First-principles data

Within DFT-PBE, orthorhombic GeSi2O6 (space group No. 21) (biaxially strained by -1% in the (001) plane) is found to have a unit-cell parameter a of 5.116 Å, a cell parameter along the b axis of 9.013 Å, a unit-cell parameter c of 5.768 Å, a ρ of 2.807 g/cm^3, a ⟨d_NN⟩ of 1.635 Å and a min. O–1NN distance of 1.618 Å. Within PBE+D3(BJ), trigonal ordered GaTe0.25Se0.25S0.5 (space group No. 156) is found to have a unit-cell parameter a of 3.771 Å, a unit-cell parameter c of 15.76 Å, a ρ of 4.704 g/cm^3 and a ⟨d_NN⟩ of 2.443 Å. Within DFT-PBE, orthorhombic Sc3Mn2Ge3 (space group No. 63) is found to have a unit-cell parameter a of 4.038 Å, a cell parameter along the b axis of 10.51 Å and a unit-cell parameter c of 13.29 Å. hexagonal LaFeNi4 (space group No. 187) (biaxially strained by -1.2% in the (11-20) plane) was studied in DFT-PBEsol, where its unit-cell parameter a equals 4.928 Å, its unit-cell parameter c equals 3.868 Å, its ρ equals 8.664 g/cm^3, its ⟨d_NN⟩ equals 2.471 Å, its min. Fe–1NN distance equals 2.393 Å and its longest Fe bond length in the first coordination shell equals 2.414 Å.